Simulation summary

formula & space group & case & method & result \\
\hline
Ag$_{2}$PbO$_{2}$ (silver plumbite) & C2/c, monoclinic & -1.5% biaxial strain in the (001) plane & GGA-PBE & longest distance from Pb to its first shell of neighbours 2.485 Å; strain normal to the (001) plane 1.439 % \\
Pb$_{3}$ZrTi$_{2}$O$_{9}$ & Cmmm, orthorhombic & at 3 GPa & r²SCAN & longest distance from Pb to its first shell of neighbours 3.001 Å; change in volume -1.678 % \\
SnPb$_{2}$S$_{3}$ & Immm, orthorhombic & +1.5% biaxial strain in the (001) plane & GGA-PBEsol & longest distance from Pb to its first shell of neighbours 2.970 Å; strain normal to the (001) plane -1.126 % \\
PbO (lead monoxide) & Pmn2$_{1}$, orthorhombic & +0.8% biaxial strain in the (010) plane & rev-vdW-DF2 & longest distance from Pb to its first shell of neighbours 2.399 Å; strain normal to the (010) plane -0.598 % \\